{"compound": "Sr2Pd6GaAs", "space_group": "R-3m, no. 166", "method": "r2SCAN meta-GGA", "enthalpy of formation [eV per atom]": -0.68}
{"compound": "NpNBr", "space_group": "R-3m", "method": "r2SCAN+rVV10", "enthalpy of formation [eV per atom]": -1.78}